First-principles data

We ran PBE0-D3(BJ)//ωB97X-D3(BJ) on the reaction Ni(CO)3(OH2)(g) + e⁻ → Ni(CO)3(g) + H2O⁺(g) + 2e⁻ (remark: not checked against measurements) and found that its 0 K thermochemical threshold energy is 12.60 eV. We ran HSE06 on r2SCAN geometries on an In atom (bonded to 5 O; 3.79 Å from the defect) at an O vacancy holding one H (charge +1; as H on metal; the missing O was bonded to 2 Ga and 1 Zn; nearest metals Ga at 1.7 Å, Zn at 1.8 Å, Ga at 2.1 Å, Zn at 3.6 Å and In at 3.6 Å) in non-crystalline InGaZnO4 formed by cooling at 3 kelvin per picosecond (remark: such values missed their lab check, which had only other elements; a learned potential made the glass; includes a lasting rearrangement of the glass) and found that its nuclear quadrupole interaction constant C_Q(¹¹⁵In) is 144 MHz. When one Y atom on free-standing monolayer h-BN with a 21.8° tilt boundary of pentagons and heptagons, with B-B bonds is calculated with r2SCAN+rVV10 (remark: not checked against measurements), the through-layer migration barrier for an atom landing on the upper face, relative to its landing site is 4.45 eV and the E_b(bottom→top) through the sheet, referenced to the landing site is 4.45 eV. We ran RPBE ΔSCF on r2SCAN+rVV10 geometries on a surface Ir atom (bonded to 9 Ir, and to C of the adsorbate; 0.1 Å above the adsorbate-free surface's top heavy atom) beside the adsorbed product of the step Me* → CH2* + H* (earlier: Me is adsorbed alone) on clean Ir(111) surface (coverage 0.98 per nm²) (remark: the product may have lower forms) and found that its Ir 4f7/2 XPS peak position on a Fermi-referenced binding-energy scale calibrated with one measured line is 60.56 eV and its Ir 4f7/2 CLS relative to the substrate component is -0.24 eV. We ran DD-r2SCAN on V_Si–Ga_Si in zinc-blende Si0.5Ge0.5 (an ordered alloy, net spin 0 μB at charge -1 and 1 μB at charge -2) (remark: the same atoms are lower as another defect; the spin is unsure; the pair isn't bound at some charges; such barriers missed their lab check, and real ones can be far lower) and found that its nonradiative electron capture barrier in the Marcus approximation, charge state -1 before capture is 0.34 eV and its Marcus barrier for hole capture in charge state -2 is 0.79 eV. We ran r2SCAN+rVV10 on the reaction OH* + aniline → NHPh* + H2O (surface group's replacement) on hydroxylated β-Ga2O3(010) surface (5.8 terminal OH nm⁻², 5.8 bridging OH nm⁻²) (1.37 nm² cell) and found that its product-state bond length of the newly formed Ga–N bond is 1.92 angstrom. When an unsupported 8-cation-layer (011) slab cleaved from ferroelectric o-HfO2 (Pca21) (polar axis c, at +1.5% biaxial strain, bare) is calculated with r2SCAN+rVV10 (remark: not checked against measurements; it may have no barrier to the lower form; only metastable), the bulk-normalized polar displacement at the slab center (component along the bulk polarization) is 50 %, the magnitude of the in-plane relative cation–anion displacement in the middle of the slab is 0.145 angstrom and the cation off-centering with respect to the anion sublattice in the middle of the film, toward the positive face is 0.048 angstrom. We ran r2SCAN-D4/SMD//B3LYP-D4 with no outer waters on the aqueous conversion of [Cd(C2H7NO)(H2O)4]²⁺ (octahedral, singlet, ligand bound by 1 alcohol OH and 1 amine N, protonated at coordinated alcohol O) to [Cd(C2H7NO)(H2O)3]²⁺ (trigonal bipyramidal, singlet, ligand bound by 1 alcohol OH and 1 amine N, protonated at coordinated alcohol O) (balanced by liquid water; ligand, in any protonation state: ethanolamine) (remark: not checked against measurements) and found that its change in standard Gibbs free energy at 25 °C is 14.1 kJ mol⁻¹. We ran r²SCAN on S_Te at the (111) CTB in cadmium(II) telluride [No. 216] (a rotation twin, charge 0) and found that its sulfur Bader net charge at the nearest site to the fault plane is -0.94 e, its distance between sulfur and its closest atom, for S on the site nearest the fault plane is 2.603 angstrom, its net atomic charge of S from Bader analysis, far from the fault is -0.93 e, its S nearest-neighbour distance far from the fault plane is 2.602 angstrom and its relaxation volume far from the fault is -22.8 Å3. We ran r²SCAN on the P_Si defect in hafnon (hafnium(IV) silicate) (charge -1, Cs symmetry) and found that its average distance between the defect P atom and 3 neighboring O atoms is 1.581 angstrom and its total magnetic moment (spin contribution) is 0 μB. We ran ωB97M-V//r2SCAN+rVV10 on the reaction [C2F3O2]* + MoO2Cl2 → Cl* + [C2F3O2]MoO2Cl* at a full inhibitor layer of CF3COOH (bound by CF3COOH + OH* → C2O2F3* + H2O; 3.6 per nm²) on amorphous Al2O3 with 7.2 OH per nm² (1.11 nm² cell) (remark: not checked against measurements; one patch of a glass that a learned potential made; the slab has a lower form) and found that its E_TS relative to the separated reactants is 0.59 eV and its activation barrier from the adsorbed state is 1.37 eV. When the reaction Al-O + NH3 → Al-NH2 + H-O of one molecule with one Al-O bond in amorphous Zr2Al2O7 (at one 1.78 Å bond picked as typical, with the attacked Al bonded to 5 O, and the leaving O to 2 Al and 1 Zr at angles of 95° and 136° to the bond, with the molecule beside it, before it reacts) is calculated with r2SCAN+rVV10 (remark: a learned potential made the glass; other bonds change too), the attacked-Al Bader charge is 2.47 e, the leaving O Bader charge is -1.59 e, the Bader charge of the molecule-derived N is -1.51 e and the net atomic charge of the transferred H from Bader analysis is 0.50 e. We ran rev-vdW-DF2 with HSE06 band edges on the Ta_Ga defect in CuAu-ordered Ga0.5Al0.5As (an ordered alloy, with the pure elements as reservoirs) (remark: not checked against measurements) and found that its defect formation energy at mid-gap is 2.64 eV and its q minimizing the formation energy E_f(q) at E_F = E_g/2 above the VBM is 1 e. When a bilayer of WSSe (S-W-Se from the bottom) on WSe2 with its upper layer shifted 5/6 of the cell's long diagonal from AbA AbA stacking (sites lettered from the bottom, anions in capitals, strained to a common lattice, AbA BcB is at 1/3) is calculated with r2SCAN+rVV10 (remark: not checked against measurements), the energy relative to AbA BcB stacking is 47.54 meV per unit cell, the spacing of the atomic planes bounding the van der Waals gap is 3.535 angstrom and the ΔV (top vacuum − bottom vacuum) is 666.8 mV. We ran r2SCAN ΔSCF on an O atom (neighbours Ga at 1.82 Å (which has 4 O), Zn at 1.94 Å (4 O), Zn at 2.08 Å (5 O)) in amorphous phase of In-Ga-Zn-O with 1:1:4 cation stoichiometry (defect-free, quenched sample 1) (remark: not checked against measurements; a learned potential made the glass) and found that its O 1s core-level shift (CLS) from the mean O binding energy in the pristine film is -0.18 eV. When W(CO)4* dissociation to W(CO)3* + CO* on Si-terminated WSi2(112) (tetragonal phase) is calculated with rev-vdW-DF2 (remark: this method puts whole depositions too far uphill), the ΔE_r (each adsorbed species calculated separately) is -0.21 eV. We ran r2SCAN+rVV10 on tetragonal (P42/nmc) Hf0.5Zr0.5O2 with Ga on 6.25% of the cation sites, Sc on 6.25% of the cation sites and compensating vacancies on 3.12% of the O sites (stress-free, one quasi-random Hf14Zr14Ga2Sc2O62 cell) (remark: this method missed its lab check) and found that its tr(ε^S)/3 (static, relative) is 30.1, its lowest eigenvalue of the clamped static dielectric tensor is 26.1, its intermediate principal static dielectric constant (strain-clamped) is 30.8 and its largest eigenvalue of the static dielectric tensor at fixed strain is 33.4. When the formation of IrH2(OH)(CO)3 from IrH(CO)3 and H2O by gas-phase oxidative addition is calculated with PBE0-D3(BJ)//ωB97X-D3(BJ) (remark: the same calculation in ωB97M-V missed its lab check on transition metals' reaction enthalpies), the H(products) − H(reactants) at 298 K is 18.1 kJ mol⁻¹. When initially bare bixbyite-type In2O3(111) after O → 2 Cl exchange at 0.6 O sites per nm² (1.78 nm² cell) is calculated with HSE06//r2SCAN+rVV10, the ΔE_vac vs. the unmodified surface (referenced to the potential deep in the slab) is 0.26 eV. We ran PBEsol ΔSCF on r2SCAN+rVV10 geometries on a surface Mo atom (bonded to 10 Mo, and to 2 C of the adsorbate; 0.1 Å above the adsorbate-free surface's top heavy atom) beside intact adsorbed 1,3-dimethylimidazol-2-ylidene on clean Mo(110) surface (coverage 0.89 per nm²) (remark: its lab check passed, but had no case like this) and found that its Mo 3d5/2 XPS peak position on a Fermi-referenced binding-energy scale calibrated with one measured line is 227.77 eV and its Mo 3d5/2 CLS relative to the substrate component is -0.12 eV. When bilayer α-In2Se3 (tetrahedral sides facing each other) sliding from AcBbA BcCaB to AcBbA CaAbC stacking (under a vertical pressure of 0.5 GPa, sites lettered from the bottom, anions in capitals) is calculated with rev-vdW-DF2 (remark: not checked against measurements; a layer's own planes slip at some shifts, so it may keep its form only by symmetry; sensitive to the choice of valence shells), the ideal interlayer shear strength is 405 MPa. When a surface Cu atom (bonded to 9 Cu, and to Cl of the adsorbate; 0.1 Å above the adsorbate-free surface's top heavy atom) beside intact adsorbed HfCp2Cl2 on clean Cu(111) surface (coverage 1.14 per nm²) is calculated with r2SCAN+rVV10, the Cu-Cu bond length (min) is 2.53 angstrom, the largest bond length d(Cu–Cu) is 2.56 angstrom and the Cu–Cl bond length to the adsorbate is 2.49 angstrom. When the gas-phase dissociative electron attachment e⁻ + MoH(CO)3 → Mo(CO)3 + H⁻ is calculated with CCSD(T)//ωB97X-D3(BJ) (remark: not checked against measurements), the 0 K thermochemical threshold energy is 0.94 eV. We ran r²SCAN on (10-10) cleavage through a layer of substitutional Ga on Al sites in aluminium nitride [No. 186] (wurtzite structure, 1.62 Ga per nm² or 1 per 4 primitive cells of the plane, neutral cell, cut between atomic planes 1.79 Å apart, with Al and N outermost on both sides) (remark: not checked against measurements; may depend on the slab's thickness) and found that its relaxed ΔW_sep per Ga atom (bulk-to-surface E_seg, negative if embrittling) is -0.30 eV, its relative change in relaxed W_sep vs. the pure crystal is -1.6 % and its Griffith work of fracture after relaxation (both fracture surfaces together) is 4.77 J m-2. When the Ti_i defect in β-trisilicon tetranitride (charge 0, spin 1, about Ci symmetry, nucleus: N with 3 Si at 1.73 Å, 3.31 Å from the atom with the most spin, mean of 2 alike) is calculated with HSE06 (remark: this charge is never the stable one), the atomic p spin population ρ_p (PAW sphere) is 0.006 electrons. When AlCl3 adsorbed on bare Ru(0001) (coverage 0.99 per nm², intact) is calculated with rev-vdW-DF2 (remark: the same calculation in r2SCAN+rVV10 missed its lab check; at best metastable, as a reacted form is lower in r2SCAN+rVV10), the adsorption energy per half Al2Cl6 molecule consumed, free Al2Cl6 as reference is -1.71 eV. We ran r²SCAN on an O atom (neighbours In at 2.18 Å (which has 5 O), In at 2.21 Å (6 O), In at 2.23 Å (6 O), Zn at 2.30 Å (5 O); 4.8 Å from the defect) at an O vacancy holding one H (charge 0; as H on metal; the missing O was bonded to 3 In and 1 Zn; nearest metals Zn at 1.6 Å, In at 2.1 Å, In at 2.2 Å, In at 3.6 Å and In at 3.6 Å) in amorphous phase of In-Ga-Zn-O with 4:1:1 cation stoichiometry (remark: a learned potential made the glass; this form is never the stable one in HSE06) and found that its integrated s spin density within the atom's PAW sphere is 0.006 electrons and its p-electron spin moment of the atom within its PAW sphere is 0.076 electrons. We ran r2SCAN+rVV10 on a supported Sn_5 cluster on a single layer of MoS2 (lowest flat-lying form) and found that its smallest Sn-Sn separation within the cluster is 2.89 angstrom, its minimum distance to surface S atoms is 2.71 angstrom, its total Bader charge of the cluster is 0.79 e, its sum of the Hirshfeld spin moments of the cluster atoms is 0.0 μB and its cluster adhesion energy referenced to the unrelaxed gas-phase cluster in its supported shape (positive means bound) is 1.47 eV. When N_O in amorphous In-Ga-Zn-O (In:Ga:Zn = 1:2:1) (at an O site originally bonded to Ga at 1.82 Å, Ga at 1.90 Å, In at 2.20 Å) is calculated with HISS (remark: a learned potential made the glass; not checked against measurements, and a related check on crystals missed; a single hole may be bound too weakly; one site in one model), the effective correlation energy U_eff is 0.27 eV. We ran LAK ΔSCF on r2SCAN geometries on an added Nb atom (bonded to 5 O at 2.02 to 2.15 Å and 1 Mo at 3.13 Å; 2.1 Å into the amorphous Al2O3 from the electrode's outer plane) at Nb on Al's site (2.1 Å into the amorphous Al2O3 from the electrode's outer plane) in a stack of amorphous Al2O3 between Mo(110) electrodes with 6.2 more O per nm² (remark: atoms' shifts narrowly missed their lab check; one small model of the interface; the stack has a lower, rebuilt form; a final state screened by an electron from the metal, up to 1 eV under the poorly screened one; the oxide's binding energies are probably too high) and found that its Nb 3d BE shift vs. NbF5(g) (solid from E_F, gas from E_vac) is -12.92 eV. We ran CCSD(T)//ωB97X-D3(BJ) on the gas-phase dissociation NEtMe → C2H5 + NMe (parent molecule: ethylmethylaminyl radical) (remark: not checked against measurements) and found that its bond dissociation energy at 0 K is 3.08 eV. We ran B2GP-PLYP-D3(BJ)//ωB97X-D3(BJ) on the gas-phase dissociation AlH(OSiH3) → AlH + SiH3O (remark: not checked against measurements) and found that its bond dissociation energy at 0 K is 4.43 eV.